Calculated properties

At the HSE06 on r²SCAN geometries level, an O atom (bonded to 1 In and 2 Ga; 3.76 Å from the defect) at interstitial H (charge +1; as a hydroxyl; nearest metals In at 2.5 Å, In at 2.5 Å, Zn at 2.6 Å, In at 2.7 Å and In at 2.7 Å) in low-density amorphous InGaZnO₄ (4.75 g/cm³) (remark: such values missed their lab check; a learned potential made the glass) shows a ¹⁷O quadrupolar coupling constant C_Q of 5.59 MHz.
According to one-shot HSE06 on r²SCAN+rVV10 orbitals and geometries, an isolated slab with 8 metal-atom layers built from bulk P21/c HfO₂ in the (1̄01) orientation (H₂O uptake: 4 per 35 Å² per face) (remark: not checked against measurements) has an E_form from bulk monoclinic P21/c and free molecular H₂O at 0 K of -103.6 meV per cation.
At the PBEsol + Boltzmann transport level, atomically smooth, adsorbate-free Si-terminated LuSi(110) with the CrB structure (termination with the outermost layer 0.60 Å above the (Si) layer beneath it, primitive surface unit cell) (remark: the same calculation in r2SCAN missed its lab check on pure metals) shows a diffusivity of surface scattering, 1 - p (0 if perfectly specular) of 0.606, a resistivity size-effect coefficient per surface, Δρ × t, thick-film limit, average over current directions of 16.41 μΩ cm nm, a surface-scattering contribution to the resistivity–thickness product per surface, thick-film limit, current along [001] of 1.58 μΩ cm nm, a surface-scattering contribution to the resistivity–thickness product per surface, thick-film limit, current along [11̄0] of 31.25 μΩ cm nm, a drift-momentum loss fraction 1 − p on electron scattering, as calculated before relaxation (specular = 0) of 0.609 and a resistivity increase due to surface scattering times film thickness, per surface, for thick films with specularity set to zero of 27.08 μΩ cm nm.
At the DD-r²SCAN level, a native Si interstitial (Siᵢ) in β-Si₃N₄ (P6₃/m) (energetically preferred configuration in each charge state) (remark: the spin is unsure; not checked against measurements) shows a lowest principal elastic dipole moment at charge 0 (positive sign: defect expands the lattice) of 0.8 eV, a second-largest principal component of the elastic dipole tensor for charge state 0 (positive if the defect expands the lattice) of 7.6 eV and a maximum eigenvalue of the elastic dipole tensor Pij for q = 0 (positive = expansive) of 18.2 eV.
According to HSE06 hybrid DFT, polar orthorhombic (Pca21) ZrO2 with Si on 12.5% of the cation sites, with the dopants filling adjacent cation planes in turn, normal to the polar phase's a axis (stress-free, Zr28Si4O64 cell) has a mean static dielectric constant at fixed strain of 26.8, a static dielectric constant along the long a axis at fixed strain of 20.0, a clamped static relative permittivity along b of 27.4 and a static dielectric constant along the polar c axis at fixed strain of 33.1.
At the harmonic transition-state theory on rev-vdW-DF2 level, the loss of one H atom from adsorbed CH₃CH(CH₂)NC(CH₂)N to the Ni/Si-terminated NiSi(111) surface, leaving CH₃C(CH₂)NC(CH₂)N* and H* (remark: this method missed its lab check on barriers; a much lower path may exist) shows a decadic logarithm of the forward rate coefficient in s⁻¹ at 200 °C of 1.2, a decadic logarithm of the forward rate coefficient in s⁻¹ at 300 °C of 3.4, a decadic logarithm of the forward rate coefficient in s⁻¹ at 400 °C of 4.9 and a log10 kb (s⁻¹ per site, unit coverages) at 300 °C of 2.5.
According to HSE06-D3(BJ)//r²SCAN+rVV10, the reaction SiCl4(g) + H* → SiCl3* + HCl(g) (exchange with a surface group; the two bonds swap partners) at a surface Ge atom next to Si on H-covered Si(001)-2×1 (2.36 nm² cell) (remark: not checked against measurements) has a binding energy before reaction (negative if bound) of -0.44 eV and a reaction energy with both reactants and products at infinite separation of 0.03 eV.
At the r2SCAN meta-GGA level, an O atom (neighbours Ga at 1.85 Å (which has 4 O), Ga at 1.87 Å (4 O), Zn at 2.14 Å (3 O), Zn at 2.31 Å (4 O); 2.53 Å from the defect) at an O vacancy (charge 0; the missing O was bonded to 1 Ga and 3 Zn; nearest metals Zn at 1.4 Å, Ga at 1.6 Å, Zn at 2.0 Å, Zn at 2.0 Å and Ga at 3.1 Å) in a-In–Ga–Zn–O with cation ratio In:Ga:Zn = 1:3:2 (remark: not checked against measurements; a learned potential made the glass; with the core hole its sign may differ) shows an O 1s BE shift (initial state only) vs. mean O BE of the defect-free film of 0.61 eV and an O 1s binding energy shift without final-state effects, relative to the same atom in the absence of the defect of 0.55 eV.
At the PBE0-D3(BJ) level, the gas-phase reaction SiMe4 + HF → SiMe3F + CH4 shows a transition-state imaginary wavenumber (magnitude) of 845 cm-1, a breaking F-H bond length in the transition state of 1.234 Å, a breaking Si-C bond length in the transition state of 2.193 Å, a forming C-H bond length in the transition state of 1.288 Å and a forming Si-F bond length in the transition state of 2.055 Å.
At the transition-state theory on ωB97M-V//r²SCAN+rVV10 level, the reaction O-H* + Ru(EtCp)2 → O-Ru(EtCp)* + EtCpH (Ru(EtCp)2 = bis(ethylcyclopentadienyl)ruthenium) at a full inhibitor layer of acetic acid (bound by AcOH + OH* → C2H3O2* + H2O; 3.4 per nm²), less one molecule per cell, on a-SiO₂ slab with 4.1 surface OH per nm² (1.45 nm² surface unit cell, gas-phase pressure of 10 Pa) (remark: not checked against measurements; one patch of a glass that a learned potential made; the slab has a lower form; with estimated vibrations) shows an Ea(from adsorbed state, 250 °C) in the Arrhenius rate law of 2.31 eV, a base-10 logarithm of the unimolecular rate constant from the adsorbed state in s⁻¹ at 250 °C of -11.2, a decadic logarithm of the reverse reaction rate constant, k in s⁻¹, at 250 °C of 5.1, an Ea,des of the gaseous product at 250 °C (Arrhenius) of 1.14 eV, a log10(k_des/s⁻¹) of the gaseous product at 250 °C of 6.7 and a log10 of the reaction probability at 250 °C of -22.3.
At the B2GP-PLYP-D3(BJ)//ωB97X-D3(BJ) level, the gas-phase dissociation LaH(vinyl)2 → La(vinyl)2 + H (remark: not checked against measurements) shows a bond dissociation energy (BDE) at 0 K of 2.86 eV.
According to a mean-field microkinetic model on RPBE//rev-vdW-DF2 (worse than guessing on published processes), thermal ALD of CoAl on Al/Co-terminated CoAl(110) from CoCp(CO)2, then AlCl3, then H2 (doses: 10 Pa for 2 s then 100 Pa for 10 s then 100 Pa for 10 s, with 5 s purges) (remark: this model missed its lab check; the model has no sink for the precursor's carbon, so any that stays limits growth; no growth of CoAl; that may be false, as this functional puts deposition too far uphill) has a net growth per cycle (GPC) of Al at 200 °C of 0.00 atoms/nm², a net growth per cycle (GPC) of Co at 200 °C of 0.00 atoms/nm², a net growth per cycle (GPC) of Al at 300 °C of 0.00 atoms/nm² and a net growth per cycle (GPC) of Co at 300 °C of 0.00 atoms/nm².